compound; system; method; remark; ¹⁷O QCC (C_Q) [MHz]; EFG tensor asymmetry
Ga2O3 in the amorphous phase; O atom (bonded to 4 Ga at 1.88 to 2.25 Å), quenched structure 6, no defects; r2SCAN; "such values missed their lab check; a learned potential made the glass"; 3.46; 0.53